Computed values

- alpha-quartz SiO2 (P3221), S on O's site next to a vacancy of O, net spin 1 μB at charge +1 and 0 μB at charge 0, in a metastable form at charge +1: DD-r2SCAN (remark: one charge is never the lowest (negative U); from an extrapolated curve; such barriers missed their lab check, and real ones can be far lower) classical hole capture barrier at charge 0 from the configuration coordinate diagram 1.21 eV